- AgAuIn2 [P2_1/c], (2,2) superlattice: HSE06 formation energy per atom -0.1 eV atom⁻¹
- MgZn3Hg2TeSSe4 [Cm], 2 + 2 superlattice: r2SCAN me* 0.10 m_0
- ScCuSi [Pnma]: r2SCAN average DOS within approximately ±0.4 eV of the Fermi level 0.352 states/eV per atom
- LaWN2 [P4/mmm]: RPA@r2SCAN formation energy per atom -1.0 eV atom⁻¹
- RbZnP [P6_3/mmc]: r2SCAN c33 60.34 GPa, c44 18.03 GPa, VRH Poisson's ratio 0.215, vL (polycrystal) 4.530 km/s, polycrystalline shear wave velocity 2.731 km/s, Debye temperature derived from elastic moduli 303.4 K
- KTiO3 [C2/m]: PBEsol me* 1.20 m_0
- Sc4AuCuAgCd [R-3m], (2,2) superlattice: optPBE-vdW average volume per atom 20 Å³ per atom
- MnCdSe2 [P-3m1], (1,1) superlattice: HSEsol maximum atom-resolved spin moment 4.477 Bohr magnetons
- ordered PbSe0.5S0.5 [P4/mmm], (3,3) superlattice: PBEsol bulk modulus B0 57 GPa
- ordered Sc0.5Ga0.5N [Pmc2_1]: PBEsol me* 0.31 m_0
- Fe2CuCo2NiCd2 [P-4m2]: SevenNet-l3i5 (machine-learned potential) (remark: doubtful: it relaxed to a cell whose proportions differ from the given one's by over 8%) formation energy per atom 0.2 eV atom⁻¹
- TaPdPtNi [P4/mmm], (2,2) superlattice: SevenNet-0 (machine-learned potential) shear modulus (VRH average) 48.71 GPa, Hill-averaged Young's modulus 135.6 GPa, VRH Poisson's ratio 0.392
- IrAl2 [Fm-3m]: HSE06 average volume per atom 17 Å³ per atom
- SrLi2O2 [I4_1/amd]: rSCAN (remark: doubtful: it includes the strain energy of another functional's geometry) formation energy per atom -2.2 eV atom⁻¹
- ordered Ba0.5Sr0.5At2 [P-3m1], (1,1) superlattice: r2SCAN+D3(BJ) (remark: doubtful) me* 0.81 m_0
- CsScO2 [R-3m]: LDA+U+SOC direction-averaged hole mass mh (harmonic mean) 0.939 m_0
- ordered LuTa0.5Nb0.5O4 [P-1], (2,2) superlattice: SevenNet-l3i5+D3(BJ) (machine-learned potential) formation energy per atom -3.3 eV atom⁻¹
- Mn2CoNiSi2 [Pmc2_1], (1,1) superlattice: HSE06 net spin moment 1.2 μ_B/atom
- SrPd2Al [Pmmn]: r2SCAN average volume per atom 22 Å³ per atom
- SnPbO2 [P2_1/m], (2,2) superlattice: rev-vdW-DF2 calculated band gap 0.6 eV
- BaCoRhP2 [I-4m2]: PBEsol+DMFT maximum long-time d-shell magnetic moment in the paramagnetic phase 0.294 Bohr magnetons, instantaneous d-shell moment (maximum over sites) 1.433 Bohr magnetons, quasiparticle mass renormalization 1.266
- Ba2SrMgSe2S2 [Pm], 3 + 3 superlattice: HSE12 calculated band gap 3.0 eV
- FeRuSi4 [Pmma], (2,2) superlattice: PET-OMat-S (machine-learned potential) bulk modulus B0 170 GPa
- Co6NiPt [P4/mmm], (1,1) superlattice: MACE-MPA-0 (machine-learned potential) bulk modulus B0 206 GPa